amorphous SiO2 with 4.1 OH per nm², reaction Mo(CO)6 → Mo(CO)5* + CO at a full inhibitor layer of CF3COOH (bound by CF3COOH + OH* → C2O2F3* + H2O; 3.4 per nm²), less one molecule per cell,, 1.45 nm² cell, gas at 10 Pa by transition-state theory on optB88-vdW//r2SCAN+rVV10 (remark: not checked against measurements; one patch of a glass that a learned potential made; the slab has a lower form; with estimated vibrations) → Arrhenius activation energy of the surface reaction starting from the adsorbed state at 250 °C 1.34 eV, log10 of the forward rate constant from the adsorbed state (s⁻¹) at 250 °C -0.7, log10 of the back-reaction rate constant in s⁻¹ at 250 °C 8.0, Arrhenius desorption energy E_des of the gaseous product, T = 250 °C 0.21 eV, lg(k_des/s⁻¹) for gaseous product desorption, T = 250 °C 11.5, log10 of the reactive sticking coefficient at 250 °C -10.3
bare Cu(111), reaction [C2H3O2]* + HfI4 → I* + [C2H3O2]HfI3* at a full inhibitor layer of acetic acid (bound by AcOH → C2H3O2* + ½ H2; 6.7 per nm²), 1.48 nm² cell, gas at 10 Pa by transition-state theory on optB88-vdW//r2SCAN+rVV10 (remark: not checked against measurements; the top may be a constrained point on the way into the layer; with estimated vibrations) → Arrhenius activation energy of the surface reaction starting from the adsorbed state at 250 °C 0.36 eV, log10 of the forward rate constant from the adsorbed state (s⁻¹) at 250 °C 10.3, log10 of the forward rate per site in s⁻¹ at 250 °C, ignoring the reverse reaction 0.9
AlN(0001) with 75% of the surface Al atoms bearing NH₂ and 25% bearing NH₃, reaction N-H* + SiMe3(NMe2) → N-SiMe3* + HNMe2 (SiMe3(NMe2) = (dimethylamino)trimethylsilane), in-plane cell area 1.00 nm², pressure of the gas 10 Pa by transition-state theory on ωB97M-V//r2SCAN+rVV10 (remark: r2SCAN+rVV10 missed its lab check on sticking probabilities; a lower path may exist; the polar slab has an unscreened field) → Arrhenius activation energy of the surface reaction starting from the adsorbed state at 250 °C 2.73 eV, log10 of the forward rate constant from the adsorbed state (s⁻¹) at 250 °C -16.3, log10 of the back-reaction rate constant in s⁻¹ at 250 °C -8.6, log10 of the reactive sticking coefficient at 250 °C -28.2
amorphous HfO₂ with 6.7×10¹⁴ OH/cm², reaction O-H* + HfCp(NMe2)3 → O-Hf(C5H5)(NMe2)2* + HNMe2 (HfCp(NMe2)3 = (cyclopentadienyl)tris(dimethylamido)hafnium) at a full inhibitor layer of ethanol (bound by EtOH + OH* → C2H5O* + H2O; 5.9 per nm²), in-plane cell area 1.19 nm², pressure of the gas 10 Pa by transition-state theory on ωB97M-V//r2SCAN+rVV10 (remark: not checked against measurements; a surface atom is drawn up, over an unknown barrier; an unconfirmed saddle; one patch of a glass that a learned potential made; with estimated vibrations) → Arrhenius activation energy of the surface reaction starting from the adsorbed state at 250 °C 2.42 eV, log10 of the forward rate constant from the adsorbed state (s⁻¹) at 250 °C -15.2, log10 of the back-reaction rate constant in s⁻¹ at 250 °C 7.6, log10 of the reactive sticking coefficient at 250 °C -26.8
bare Mo(110), reaction C6H9* + H2 → hexyne + H* at a full inhibitor layer of 3-hexyne (bound by hexyne → C6H9* + ½ H2; 3.3 per nm²), 1.54 nm² cell, gas at 10 Pa by transition-state theory on rev-vdW-DF2//r2SCAN+rVV10 (remark: r2SCAN+rVV10 missed its lab check on layers' densities and losses; a lower path may exist; the reference surface relaxed to a lower form; the saddle covers only part of the step; the saddle may be that of another motion; the top comes before the co-reactant splits) → Arrhenius activation energy of the surface reaction starting from the adsorbed state at 250 °C 0.61 eV, log10 of the forward rate constant from the adsorbed state (s⁻¹) at 250 °C 7.6, log10 of the back-reaction rate constant in s⁻¹ at 250 °C 0.9, log10 of the reactive sticking coefficient at 250 °C -13.3
silicon (100) surface, 2×1 dimer reconstruction, with one hydrogen atom on each dimer atom, reaction Si-H* + AcOH → Si-OAc* + H2 (AcOH = acetic acid), in-plane cell area 1.18 nm², pressure of the gas 10 Pa by transition-state theory on ωB97M-V//r2SCAN+rVV10 (remark: r2SCAN+rVV10 missed its lab check on sticking probabilities) → Arrhenius activation energy of the surface reaction starting from the adsorbed state at 250 °C 1.30 eV, log10 of the forward rate constant from the adsorbed state (s⁻¹) at 250 °C -0.7, log10 of the back-reaction rate constant in s⁻¹ at 250 °C -7.3, log10 of the reactive sticking coefficient at 250 °C -13.4
bare (100) face of TiN, reaction Ru(EtCp)2 → C14H17Ru* + H* (by C-H scission, on the surface's metal atoms; Ru(EtCp)2 = bis(ethylcyclopentadienyl)ruthenium) at a full inhibitor layer of butylamine (bound by BuNH2 → C4H10N* + ½ H2; 5.6 per nm²), in-plane cell area 1.78 nm², pressure of the gas 10 Pa by transition-state theory on r2SCAN+rVV10 (remark: not checked against measurements; a higher saddle may lie on the way; from a constrained structure, not a true saddle; its electronic state is in doubt; other bonds change too; with estimated vibrations) → Arrhenius activation energy of the surface reaction starting from the adsorbed state at 250 °C 2.61 eV, log10 of the prefactor of the reaction from the adsorbed state in s⁻¹ at 250 °C 13.5, log10 of the forward rate constant from the adsorbed state (s⁻¹) at 250 °C -11.6
amorphous Si3N4 with 4.3 NH2 and 4.3 NH per nm², reaction N-H* + SiH3Me → N-SiH2Me* + H2 (SiH3Me = methylsilane), 1.16 nm² cell, gas at 10 Pa by transition-state theory on ωB97M-V//r2SCAN+rVV10 (remark: r2SCAN+rVV10 missed its lab check on sticking probabilities; its edge-sharing tetrahedra may be unusually reactive; one patch of a glass that a learned potential made; the slab has a lower form) → Arrhenius activation energy of the surface reaction starting from the adsorbed state at 250 °C 1.53 eV, log10 of the forward rate constant from the adsorbed state (s⁻¹) at 250 °C -4.1, log10 of the back-reaction rate constant in s⁻¹ at 250 °C -10.6, log10 of the reactive sticking coefficient at 250 °C -16.5
amorphous TiO2 with 4.1 OH per nm², reaction O-H* + MoO2Cl2 → O-MoO2Cl* + HCl at a full inhibitor layer of (dimethylamino)trimethylsilane (bound by SiMe3(NMe2) + H* → SiC3H9* + C2H7N; 3.4 per nm²), less one molecule per cell,, 1.46 nm² cell, gas at 10 Pa by transition-state theory on r2SCAN+rVV10 (remark: not checked against measurements; one patch of a glass that a learned potential made; with estimated vibrations) → Arrhenius activation energy of the surface reaction starting from the adsorbed state at 400 °C 0.54 eV, log10 of the prefactor of the reaction from the adsorbed state in s⁻¹ at 400 °C 13.2, log10 of the forward rate constant from the adsorbed state (s⁻¹) at 400 °C 9.2, log10 of the back-reaction rate constant in s⁻¹ at 400 °C 9.5, log10 of the reactive sticking coefficient at 400 °C -3.2
bare Ru(0001), reaction Ru(tmm)(CO)3 → Ru(tmm)(CO)2* + CO* (Ru(tmm)(CO)3 = tricarbonyl(trimethylenemethane)ruthenium) at a full inhibitor layer of iodoethane (bound by EtI → C2H4* + I* + ½ H2; 2.5 per nm²), less one molecule per cell,, 1.57 nm² cell, gas at 10 Pa by transition-state theory on rev-vdW-DF2//r2SCAN+rVV10 (remark: not checked against measurements; from a constrained structure, not a true saddle; the inhibitors move aside, over an unknown barrier; with estimated vibrations) → Arrhenius activation energy of the surface reaction starting from the adsorbed state at 250 °C 0.41 eV, log10 of the forward rate constant from the adsorbed state (s⁻¹) at 250 °C 9.1, log10 of the back-reaction rate constant in s⁻¹ at 250 °C 11.1, log10 of the forward rate per site in s⁻¹ at 250 °C, ignoring the reverse reaction 4.2
amorphous Al₂O₃ with 7.2×10¹⁴ OH/cm², reaction O-H* + B2H6 → O-B2H5* + H2, in-plane cell area 1.11 nm², pressure of the gas 10 Pa by transition-state theory on r2SCAN+rVV10 (remark: this method missed its lab check on sticking probabilities; a higher saddle may lie on the way; includes a surface proton's move; one patch of a glass that a learned potential made; other bonds change too; the slab has a lower form) → Arrhenius activation energy of the surface reaction starting from the adsorbed state at 250 °C 0.68 eV, log10 of the prefactor of the reaction from the adsorbed state in s⁻¹ at 250 °C 11.7, log10 of the forward rate constant from the adsorbed state (s⁻¹) at 250 °C 5.2
bare W(110), reaction SiMe3(NHSiMe3) → C6H18NSi2* + H* (by C-H scission; SiMe3(NHSiMe3) = hexamethyldisilazane), 1.13 nm² cell, gas at 10 Pa by transition-state theory on optB88-vdW//r2SCAN+rVV10 (remark: r2SCAN+rVV10 missed its lab check on sticking probabilities) → Arrhenius activation energy of the surface reaction starting from the adsorbed state at 250 °C 0.27 eV, log10 of the forward rate constant from the adsorbed state (s⁻¹) at 250 °C 9.9, log10 of the back-reaction rate constant in s⁻¹ at 250 °C -2.1, log10 of the reactive sticking coefficient at 250 °C -2.5